According to the study of doping limits (r2SCAN+rVV10, against HSE06's band edges), K2Se in Pnma has a n-type doping limit below the conduction-band bottom of -0.55 eV and a p-type doping limit above the valence-band top of -0.03 eV.

According to the study of doping limits (r2SCAN+rVV10, against HSE06's band edges), Pr3BiO4Br4 in Pmm2 has a n-type doping limit below the conduction-band bottom of 1.00 eV and a p-type doping limit above the valence-band top of 0.55 eV.